Simulation summary

Task: estimate the result of a mean-field microkinetic model on optB88-vdW//rev-vdW-DF2 (worse than guessing on published processes) for thermal ALD of Rh on Rh(211) using Rh(hfac)(CO)2 followed by N2H4 (doses: 10 Pa for 2 s then 100 Pa for 10 s, with 5 s purges, hfac: hexafluoroacetylacetonate) (remark: this model missed its lab check; every site acts as a step edge in the model; the precursor already loosens a ligand as it lands; the model has no sink for the precursor's carbon, so any that stays limits growth; no growth of Rh, with solid C favoured; that may be false, as this functional puts deposition too far uphill; not yet steady).
Answer: net GPC (Rh, 100 °C) 0.035 atoms/nm²